formula, symmetry, case, functional, remark, result
CaIn2As2O7, R32, "Ir substituting for As, 1 in 6", PET-OMat-S (machine-learned potential), -, substitution energy E_sub 4.3 eV
Mg₂SiO₄ (magnesium orthosilicate), "P3̄m1, No. 164", "Ga_{Si} center, 1 in 6", r²SCAN, -, substitution energy E_sub 5.9 eV
VZrO₄, "C2/m, No. 12", "F_{O} center (site 2 of 4), 6.25% F", PBEsol, -, total spin moment per cell 5 μB; highest spin moment of any atom 1.382 μB
InGa3Se3S, -, "neutral Se vacancy (next to 1 Ga and 2 In) in a sheet, 32-atom cell, from the pure elements", HSE06, doubtful: it includes the strain energy of another functional's geometry, formation enthalpy 2.0 eV
Zn₄S₂SeTe, "P4̄m2, No. 115", "neutral Se_{Te} center, 32-atom cell", HSE06, -, theoretical maximum bandgap in the neighbourhood of the Fermi energy 1.942 eV; theoretical E_gap (HOMO-LUMO) 1.942 eV
CaFeO2Cl, C2/m, "Ag substituting for Ca, 1 in 6", r²SCAN, not the ground state, unit cell dimension a 10.02 Å; lattice parameter b 3.811 Å; cell parameter along the c axis 8.703 Å; average bond length at the dopant site (3 nearest neighbors) 2.443 Å; lattice volume change on a per-atom basis -1.127 %
Ni₂Pt₃Pd₃Co₄, "P1, No. 1", -, PBEsol, -, calculated density 13.52 g/cm3; mean nearest-neighbour (NN) spacing 2.511 Å; unit cell dimension a 5.283 Å; lattice parameter b 5.287 Å; cell parameter along the c axis 6.857 Å; mean separation ⟨d⟩ between palladium and its 12 closest neighbors 2.660 Å
CrIrNi, P21/m, "(010) surface, 10.4 Å film", r²SCAN, -, surface energy per unit area 2.6 J/m^2
Nb3W2Mo, P4mm, "neutral W vacancy (14-fold site), 24-atom cell", vdW-DF-C09, -, density of states within about 0.4 eV of the Fermi energy 0.836 states/eV per atom
AlInMg, "P4/nmm, No. 129", "neutral Al_{In} center, 54-atom cell", r²SCAN+SOC, doubtful, density of states within about 0.4 eV of the Fermi energy 0.440 states/eV per atom
CaWO₄ (calcium tungstate), "I4₁/a, No. 88", "(101)-oriented surface, 14.2 Å film", r²SCAN, -, theoretical direct band gap 4.557 eV
(110) SnAu₃Ag surface, "C2/c, No. 15", 9.1 Å film, optB88-vdW, -, electron work function 4.7 eV
GaNb₄C₂P, "P6̄m2, No. 187", -, HSE06, -, density of states within about 0.4 eV of the Fermi energy 0.308 states/eV per atom
(001) CrLaS₃ surface, "Pnma, No. 62", 6.5 Å film, HSE06, -, mean nearest-neighbour (NN) spacing 2.514 Å; film thickness (nucleus to nucleus) 5.703 Å; minimum atomic pair distance r_min 2.426 Å
Cr₈B₃C, "C2, No. 5", -, PET-OMat-S (machine-learned potential), -, highest Γ-point phonon frequency of the simulation cell 638.1 1/cm; formation energy referenced to the Fddd phases of Cr₂B and Cr₂C -7.625 meV atom⁻¹
Zr₃C₂N, "C2/m, No. 12", -, PBEsol, -, density of states within about 0.4 eV of the Fermi energy 0.195 states/eV per atom
GaIn₂N₃, "P31m, No. 157", "neutral Vac_{In} center (site 2 of 2), 36-atom cell", r²SCAN, -, average displacement of first-nearest-neighbor atoms away from the defect site 0.312 Å; largest host-atom relaxation distance 0.349 Å
(101) AlGa₄Ni₅ surface, "P4/mmm, No. 123", 8.5 Å film, vdW-DF2, doubtful: it includes the strain energy of another functional's geometry, surface energy per unit area 1.1 J/m^2
(112̄0) CoIrNb surface, "P6₃/mmc, No. 194", 8.4 Å film, MS-PBEl, doubtful: it includes the strain energy of another functional's geometry, surface energy per unit area 2.6 J/m^2
Sn₂SbSe₄, "Fdd2, No. 43", -, PET-OMAD-S (machine-learned potential), -, "polycrystalline shear modulus in the Voigt-Reuss-Hill approximation 15.01 GPa; isotropic Young's modulus in the Voigt–Reuss–Hill (VRH) scheme 40.50 GPa; isotropic Poisson ratio (VRH) 0.349; v_L (polycrystal) 3.349 km/s; speed of sound (shear waves, polycrystal) 1.612 km/s; Debye temperature from elastic constants 178.3 K"
GaAlZr₆P, "P6̄, No. 174", -, HSE06, -, "v_L (polycrystal) 5.952 km/s; speed of sound (shear waves, polycrystal) 3.384 km/s; Debye temperature from elastic constants 411.9 K"
AlCo₃Ti₂, "Cmmm, No. 65", -, r²SCAN, -, density of states within about 0.2 eV of the Fermi energy 0.327 states/eV per atom; spin polarisation in the vicinity of the Fermi level 93.11 %; highest spin moment of any atom 1.161 μB
(101̄0) Fe₃As surface, "P6₃/mmc, No. 194", 8.7 Å film, PBEsol, -, density of states within about 0.2 eV of the Fermi energy 0.751 states/eV per atom; spin polarisation in the vicinity of the Fermi level -3.05 %; highest spin moment of any atom 2.510 μB
W₃Mo₅Ta, "Imm2, No. 44", -, EAM (force field), -, polycrystalline shear modulus in the Voigt-Reuss-Hill approximation 125.1 GPa; isotropic Young's modulus in the Voigt–Reuss–Hill (VRH) scheme 326.6 GPa; highest Γ-point phonon frequency of the simulation cell 245.7 1/cm; formation energy referenced to the I4/mmm phases of TaW₈ and TaMo₈ 3.257 meV atom⁻¹; isotropic Poisson ratio (VRH) 0.306; v_L (polycrystal) 5.654 km/s
Sc4RuAg3, P4/mmm, "(110) surface, 4.6 Å film", PBEsol, -, surface energy per unit area 1.4 J/m^2
AlAg₄Au, "Cmmm, No. 65", -, PBEsol, -, incompressibility 128 GPa
InCo₂Sc, "P4/mmm, No. 123", "neutral Vac_{Co} center, 32-atom cell, from the pure elements", HSE06, doubtful: it includes the strain energy of another functional's geometry, formation enthalpy 0.4 eV
(010) NiRu₄ surface, "Immm, No. 71", 5.5 Å film, PBEsol, -, surface energy per unit area 3.3 J/m^2
NbRu3Ge2, P4/mmm, -, r²SCAN+SOC, -, formation energy from the elements -0.3 eV per atom
Pt₅Y₄Ca, -, "film with its surfaces parallel to the (101) planes, about 10 Å thick ({510} on the underlying cubic axes), with Au for the outermost Pt", BLYP, -, electron work function 2.7 eV
BeCN2, -, "(100) film, about 9 Å thick (on the ordered crystal's own axes), with Si for the outermost C", HSE06, -, theoretical bandgap 1.3 eV
AlGa₂AsTe₃, "Cm, No. 8", -, MACE-MPA-0 (machine-learned potential), -, formation energy from the elements -0.4 eV per atom